Simulation summary

r2SCAN+U+rVV10 gives CuGeSiO₅ in Pnnm, orthorhombic a largest local moment of 0.74 μ_B, a net magnetization of 0.00 T and a lowest energy among non-FM spin configurations, referenced to FM of -14 meV per magnetic atom. r2SCAN gives the (0001) face of CsHf₂Te₃ in P6̄m2, hexagonal an electron work function of 1.87 eV. r2SCAN predicts that the (0001) surface of WNi6Sn in P-3m1 (remark: on (0001), next to Ni) has an Ea(H₂* dissociation, r2SCAN) of 0.00 eV, a r2SCAN transition-state energy for H₂ dissociation of -0.13 eV and an energy of dissociatively adsorbed H₂ with adjacent fragments, using the r²SCAN functional of -1.15 eV. r2SCAN gives Mn₃Al₂Bi in P4/nmm, tetragonal a magnetic moment per atom of 0.00 Bohr magnetons per atom. r2SCAN+D4 predicts that K₂HgO₂ in I4/mmm, tetragonal has a magnetic moment per atom of 0.00 Bohr magnetons per atom. r2SCAN predicts that Ca₂AuC₈ in R3̄m, rhombohedral has a volume per atom of 14.2 Å3/atom. r2SCAN+rVV10 gives OsIr₂ in I4/mmm, tetragonal a magnetic moment per atom of 0.00 Bohr magnetons per atom. r2SCAN predicts that W3Mo3Ge2Si10 in P4mm has a formation energy from the elements of -0.32 eV atom⁻¹. r2SCAN predicts that ordered TaCo₂Ga₀.₇₅Al₀.₂₅ in I4/mmm, tetragonal has a formation energy from the elements of -0.40 eV atom⁻¹. r2SCAN gives Zr3Al3C5 in P63/mmc a magnetic moment per atom of 0.00 Bohr magnetons per atom. r2SCAN+rVV10 gives LiTlI₄ in I4̄, tetragonal a density ρ of 4.99 g/cm³, a signed distance to the hull of all other phases (positive above) of 49 meV per atom and an atomization energy per atom of 2.29 eV atom⁻¹. r2SCAN gives the (110) surface of Mn3P in I-4 an electron work function of 3.85 eV. the study of adsorption in HSE06 (starting from r2SCAN's structures) gives the (010) face of La₂NiHfO₆ in P2₁/c, monoclinic a HSE06 adsorption energy of H of -0.07 eV. r2SCAN+rVV10 predicts that CeTeBr in Pnma, orthorhombic (remark: the magnetic order is undecided) has a magnetic moment per atom of 0.33 Bohr magnetons per atom. r2SCAN gives the (01-13) surface of YTh2N2 in P-3m1 a surface energy γ of 1.03 J/m^2. HSE06 gives Mg₃Al₂Si₃N₈ in P2₁, monoclinic a calculated band gap Eg of 4.78 eV.